With LAK on r2SCAN geometries, we obtain for an In atom (bonded to 5 O at 2.08 to 2.21 Å) in amorphous InGaZnO4 (cooled at 270 K/ps) (defect-free, quenched sample 1) (remark: such values missed their lab check, which had only other elements; a learned potential made the glass) a ¹¹⁵In quadrupolar coupling constant C_Q of 181 MHz.